1. GaIn4As2Sb3 (space group Imm2), (100) face, 8.9-Å-thick slab: r²SCAN conduction band minimum below the vacuum level 3.92 eV
2. GaZnMg (space group P-6m2), (11-20) face, 6.5-Å-thick slab: PBEsol+D3(BJ) DOS within ~0.2 eV of EF 0.400 states/eV per atom
3. Ni4Co4Ti (space group I4/mmm): SOGGA DOS within ~0.4 eV of EF 1.142 states/eV per atom, spin polarization around the Fermi energy -55.66 %, maximum atom-resolved spin moment 1.392 μ_B
4. Pd2Mo (space group Cmcm), (100) face, 12.3-Å-thick slab: MACE-MPA-0 (machine-learned potential) surface energy σ 1.91 J m⁻²
5. Y5S7 (space group C2/m): HSE12 DOS within ~0.4 eV of EF 0.110 states/eV per atom
6. Pt2Cu3 (space group P42/m), (001) surface, 7.6 Å film: vdW-DF-C09 (remark: doubtful: it includes the strain energy of another functional's geometry) surface energy σ 2.40 J m⁻²
7. Al3CuRu (space group I4mm), (110) face, 6.6-Å-thick slab: DFT-LDA calculated band gap 0.00 eV
8. Al3Pt2Sr2 (space group C2/m), (001) face, 6.5-Å-thick slab: r²SCAN calculated band gap 0.00 eV
9. Ga9AgY2 (space group P4/mmm), neutral hydrogen in an interstitial position (H_{i}), 24-site supercell, all Δμ = 0 relative to the elemental phases: GGA-PBEsol defect formation energy 0.35 eV
10. CuAuBa2 (space group Amm2): SCAN+rVV10 DOS within ~0.2 eV of EF 0.700 states/eV per atom, average Fermi velocity 4.303 10⁵ m/s
11. L12 Cu3Pd (space group Pm-3m), (311) face, 5.5-Å-thick slab: HSE (remark: doubtful: it includes the strain energy of another functional's geometry) surface energy σ 1.55 J m⁻²
12. Cu2Ba3O5, slab model of the (010) surface, around 8 Å in thickness, indices relative to the ordered structure's axes, outermost Ba exchanged for Ca: HSEsol calculated band gap 1.12 eV
13. ScTiGe4, (010) film, about 9 Å thick (on the ordered crystal's own axes): r²SCAN DOS within ~0.2 eV of EF 0.574 states/eV per atom
14. Zn3AuIr2 (space group P4/mmm): HSE calculated band gap 0.00 eV
15. TiPt4Se8Te2 (space group P3m1): mBEEF DOS within ~0.4 eV of EF 0.323 states/eV per atom, spin polarization around the Fermi energy 17.78 %, maximum atom-resolved spin moment 0.213 μ_B
16. SnCuAg2Se4 (space group I-42m): DFT-LDA (remark: doubtful: it includes the strain energy of another functional's geometry) ΔEf -0.15 eV per atom